Computed values

We ran DFT (PBEsol) on gallium antimonide [Pa-3] and found that its ρ is 6.118 g/cm3, its nearest-neighbor distance averaged over all atoms is 2.642 Å, its lattice constant a is 7.464 Å and its minimum pair distance r_min around Ga sites is 2.642 Å. Experimentally, GaSb (zincblende, F-43m) has a density of 5.614 g/cm³. We ran DFT (PBEsol) on Zr2PbBaO6 [I4mm] and found that its ρ is 7.078 g/cm3, its nearest-neighbor distance averaged over all atoms is 2.184 Å, its lattice constant a is 5.891 Å, its lattice parameter c is 8.423 Å and its mean distance between the zirconium site and the 5 closest atoms is 2.077 Å. We ran DFT (PBE) on fcc Fe [Fm-3m] and found that its ρ is 8.704 g/cm3, its nearest-neighbor distance averaged over all atoms is 2.470 Å, its lattice constant a is 3.493 Å and its mean distance between the iron site and the 12 closest atoms is 2.470 Å. As measured, it has a density of 7.65 g/cm³ (γ, fcc, high-temperature phase) and a = 3.647 Å (γ, cF4, high-temperature phase). We ran DFT (PBEsol) on SnOS [P2_13] and found that its ρ is 5.892 g/cm3. Experimentally, SnOS (phase not stated) has a density of 5.31 g/cm³ (experimental, not X-ray).